DFT results

triclinic Mg$_{3}$Cd$_{3}$S$_{2}$Te$_{4}$ in P1, No. 1, antimony atom occupying a tellurium lattice site (SbTe) (site 3 of 4), 1 out of 12 | HSE06 (remark: doubtful: it includes the strain energy of another functional's geometry) | substitution energy 2.3 eV
HfFe2Al in P4/mmm, neutral Fe-on-Hf antisite, 32-atom cell | r2SCAN (remark: doubtful: the cells may be in different spin or electronic states, so their differences needn't come from the stated change) | density of states within about 0.4 eV of the Fermi level 0.769 states/eV per atom | spin polarisation near the Fermi level -34.09 % | largest spin moment on one atom 2.695 μB
tetragonal V$_{2}$WSi$_{2}$ in P4/mbm, No. 127, (100) face, d$_{slab}$ = 12.9 Å | HSE06 (remark: doubtful: it includes the strain energy of another functional's geometry) | surface energy 2.6 J/m²
trigonal K$_{3}$V$_{5}$O$_{14}$ in P31m, No. 157, phosphorus atom occupying an oxygen lattice site (P$_{O}$) (site 1 of 4), 1 out of 28 | PBEsol | net spin moment of the cell 1 μB | largest spin moment on one atom 0.408 μB
BaPdSbO6(11-20) surface in #149, d_slab = 10.5 Å | HSE06 | calculated band gap 0.4 eV
V2Sn3S10 in C2/m | rVV10 | density of states within about 0.4 eV of the Fermi level 0.386 states/eV per atom | spin polarisation near the Fermi level 54.99 % | shear modulus (Hill average) 20.60 GPa | Young's modulus (Hill average) 52.50 GPa | largest spin moment on one atom 0.953 μB | Poisson's ratio (Hill average) 0.274
tetragonal LaRu$_{2}$Ge$_{2}$ in I4/mmm, No. 139, (100) face, d$_{slab}$ = 6.4 Å | HSE12s | work function 4.1 eV
monoclinic ScPt$_{5}$Pd$_{2}$ in C2/m, No. 12, gold atom occupying a platinum lattice site (AuPt) (next to 8 Pt and 4 Sc), 1 out of 20 | PET-OMat-S (machine-learned potential) | substitution energy 0.6 eV
orthorhombic NaH$_{3}$O$_{2}$ in Pbca, No. 61, neutral vacant sodium site (VNa), cell size N$_{atoms}$ = 48 | rVV10 (remark: doubtful: differences from other cells or methods may come from unequal k-meshes, smearings or other settings) | largest spin moment on one atom 0.137 μB
ScAu3 in Pmmn | PBEsol | volume 17 Å³ per atom
orthorhombic La$_{2}$Fe$_{4}$AsPN$_{2}$ in Amm2, No. 38 | MACE-MPA-0 (machine-learned potential) | bulk modulus 89 GPa
CSi7 in C2/m | r²SCAN-L (remark: doubtful: it includes the strain energy of another functional's geometry) | formation energy 0.9 eV per atom
FeRh4Si2 in R-3m | PET-OMat-S (machine-learned potential) | bulk modulus 196 GPa
AuAsTe, (010)-oriented film, with a thickness of about 8 Å, orientation given in the ordered crystal's own axes | HSE03 | work function 4.6 eV
Nb2Ru3In in P4/mmm | HSE06 | density of states within about 0.4 eV of the Fermi level 0.675 states/eV per atom
monoclinic Ag$_{2}$AlTe$_{3}$ in Cc, No. 9, (010) face, d$_{slab}$ = 13.3 Å | LDA | density of states within about 0.2 eV of the Fermi level 0.701 states/eV per atom